Calculated properties

We ran r²SCAN with HSE06 band edges on Ru in an interstitial position in 3C-silicon carbide (with the pure elements as reservoirs) (remark: a lower state may be missing; not checked against measurements) and found that its midgap formation energy is 6.28 eV and its thermodynamically stable charge state at E_F = E_VBM + E_g/2 is 2 e.
We ran HSE06 on substitutional Cl on the O site in rhombohedral BTO [R3m, rhombohedral] (with the pure elements as reservoirs) (remark: not checked against measurements) and found that its midgap formation energy is 2.02 eV, its thermodynamically stable charge state at E_F = E_VBM + E_g/2 is 1 e and its defect formation energy of the +1 charge state for E_F at the valence band edge is -0.13 eV.
We ran r²SCAN+rVV10 with HSE06 band edges on Cl on Se's site in wurtzite CdSe [P63mc] (with the pure elements as reservoirs) (remark: not checked against measurements) and found that its midgap formation energy is -0.85 eV and its thermodynamically stable charge state at E_F = E_VBM + E_g/2 is 1 e.
When Ca on Ga's site in wurtzite GaN [P63mc] (with the pure elements as reservoirs) is calculated with HSE06 (remark: a lower state may be missing; not checked against measurements), the midgap formation energy is 1.47 eV, the thermodynamically stable charge state at E_F = E_VBM + E_g/2 is -1 e, the defect formation energy of the +1 charge state for E_F at the valence band edge is 2.50 eV, the defect formation energy of the 0 charge state for E_F at the valence band edge is 2.66 eV and the defect formation energy of the -1 charge state for E_F at the valence band edge is 3.08 eV.
We ran rev-vdW-DF2 with HSE06 band edges on substitutional Mo on the Cd site in zincblende cadmium sulphide [F-43m, cubic] (with the pure elements as reservoirs) (remark: not checked against measurements) and found that its midgap formation energy is 1.73 eV and its thermodynamically stable charge state at E_F = E_VBM + E_g/2 is 2 e.
We ran rev-vdW-DF2 with HSE06 band edges on substitutional Au on the Si site in zincblende GeSi (with the pure elements as reservoirs) (remark: not checked against measurements) and found that its midgap formation energy is 1.46 eV and its thermodynamically stable charge state at E_F = E_VBM + E_g/2 is 0.00 e.
We ran rev-vdW-DF2 with HSE06 band edges on Si on Ge's site in diamond-cubic Ge [Fd-3m] (with the pure elements as reservoirs) (remark: an unsure finite-size correction; not checked against measurements) and found that its midgap formation energy is 0.02 eV and its thermodynamically stable charge state at E_F = E_VBM + E_g/2 is 0.00 e.
We ran r²SCAN with HSE06 band edges on substitutional Hf on the Be site in wurtzite beryllium oxide (with the pure elements as reservoirs) (remark: not converged with the cell's size; an unsure finite-size correction; not checked against measurements) and found that its midgap formation energy is 5.02 eV and its thermodynamically stable charge state at E_F = E_VBM + E_g/2 is 2 e.
We ran r²SCAN with HSE06 band edges on Cr on Si's site in Si2ON2 [Cmc21] (with the pure elements as reservoirs) (remark: not checked against measurements) and found that its midgap formation energy is 3.06 eV and its thermodynamically stable charge state at E_F = E_VBM + E_g/2 is 0.00 e.
We ran rev-vdW-DF2 with HSE06 band edges on Ar in an interstitial position in β-gallium(III) oxide [C2/m, monoclinic] (with the pure elements as reservoirs) (remark: a lower state may be missing; not checked against measurements) and found that its midgap formation energy is 6.35 eV and its thermodynamically stable charge state at E_F = E_VBM + E_g/2 is 0.00 e.
When Ti in an interstitial position in 2H-tungsten diselenide [P63/mmc, hexagonal] (with the pure elements as reservoirs) is calculated with rev-vdW-DF2 with HSE06 band edges (remark: a lower state may be missing; not checked against measurements), the midgap formation energy is 2.25 eV and the thermodynamically stable charge state at E_F = E_VBM + E_g/2 is 2 e.
When substitutional Ge on the Nb site in B-niobium(V) oxide (with the pure elements as reservoirs) is calculated with rev-vdW-DF2 with HSE06 band edges (remark: not checked against measurements), the midgap formation energy is 5.36 eV and the thermodynamically stable charge state at E_F = E_VBM + E_g/2 is -1 e.